* the reaction N2H4* + F* → NH2NH* + HF* on Mo(110) precovered with 7.1 F per nm², 1.12 nm² cell: RPBE//rev-vdW-DF2 (remark: the layer rearranges into a higher form than its reference, and a lower one may exist; an adsorbed state may be short-lived) reverse activation barrier from the separately adsorbed products 0.37 eV